In the lab, MgAl2O4 (Fd-3m) shows a density of 3.58 g/cm³ (293 K) and a cohesive energy of 6.101 eV per atom. At the r²SCAN level, magnesium aluminium oxide (MgAl₂O₄) [Pmma] shows a D_calc of 3.55 g/cc, an energy above the lowest-energy combination of other phases of 34 meV atom⁻¹ and a cohesive energy (E_coh) of 6.11 eV/atom.
At the r²SCAN level, K₂(NO₂)(NO₃) [Pmn2₁] shows a D_calc of 2.03 g/cc, an energy above the lowest-energy combination of other phases of 11 meV atom⁻¹ and a cohesive energy (E_coh) of 3.85 eV/atom.
At the r2SCAN+U level, Rb2NaFeF6 [Fm-3m] shows a D_calc of 4.01 g/cc and an energy above the lowest-energy combination of other phases of -48 meV atom⁻¹.
According to r²SCAN, Sc3Al2N2 [R-3m] has a D_calc of 3.42 g/cc, an energy above the lowest-energy combination of other phases of 170 meV atom⁻¹, a cohesive energy (E_coh) of 5.42 eV/atom and a D(EF) of 0.49 per eV per atom.
At the r²SCAN level, wurtzite-derived Mg₂SbN₃ shows a D_calc of 4.35 g/cc, an energy above the lowest-energy combination of other phases of -14 meV atom⁻¹ and a cohesive energy (E_coh) of 3.92 eV/atom.
At the r²SCAN level, NaLa12Sn2VO24 [P1] shows a D_calc of 5.91 g/cc, an energy above the lowest-energy combination of other phases of 61 meV atom⁻¹ and a cohesive energy (E_coh) of 6.47 eV/atom.
According to r²SCAN, HfTi₅C₄N₂ [P3m1] has a D_calc of 6.62 g/cc, an energy above the lowest-energy combination of other phases of 33 meV atom⁻¹, a cohesive energy (E_coh) of 7.14 eV/atom and a D(EF) of 0.21 per eV per atom.
Experiment gives PdS2 (Pbca) a density of 4.75 g/cm³. According to r2SCAN+rVV10, orthorhombic PdS2 [Pbca] has a D_calc of 4.95 g/cc, an energy above the lowest-energy combination of other phases of -30 meV atom⁻¹ and a cohesive energy (E_coh) of 3.88 eV/atom.
At the r2SCAN+rVV10 level, Mg₉Sb₂Te₆ [P3̄m1] shows a D_calc of 4.59 g/cc, an energy above the lowest-energy combination of other phases of 46 meV atom⁻¹ and a cohesive energy (E_coh) of 3.00 eV/atom.
According to r²SCAN, the Ti-V-Mn-Co compound Ti₂V₂Mn₃Co [R3̄m] has a D_calc of 6.38 g/cc, an energy above the lowest-energy combination of other phases of 44 meV atom⁻¹, a cohesive energy (E_coh) of 4.35 eV/atom and a D(EF) of 0.58 per eV per atom.
At the PBEsol level, Ta6Nb3Tl3N4 [P63/mcm] shows a D_calc of 13.73 g/cc, an energy above the lowest-energy combination of other phases of 104 meV atom⁻¹ and a D(EF) of 0.32 per eV per atom.
According to r²SCAN, Ni₃InGeS₂ [R3̄m] has a D_calc of 6.76 g/cc, an energy above the lowest-energy combination of other phases of 91 meV atom⁻¹, a cohesive energy (E_coh) of 4.12 eV/atom and a D(EF) of 0.46 per eV per atom.
According to r2SCAN+rVV10, Nb₄C₃Sb₂ [R3̄m] has a D_calc of 7.52 g/cc, a cohesive energy (E_coh) of 6.72 eV/atom and a D(EF) of 0.384 per eV per atom.
According to r²SCAN, indium chromium oxide (In₂Cr₃O₁₂) [P2₁/c] has a D_calc of 3.57 g/cc, an energy above the lowest-energy combination of other phases of -63 meV atom⁻¹ and a cohesive energy (E_coh) of 4.69 eV/atom.
At the PBEsol level, palladium indium boride (Pd₈InB) [P3̄m1] shows a D_calc of 11.27 g/cc, an energy above the lowest-energy combination of other phases of 23 meV atom⁻¹ and a D(EF) of 0.71 per eV per atom.
At the r2SCAN+rVV10 level, Sc₂CI₂ [P321] (spin polarization neglected) shows a D_calc of 5.00 g/cc and a cohesive energy (E_coh) of 4.91 eV/atom.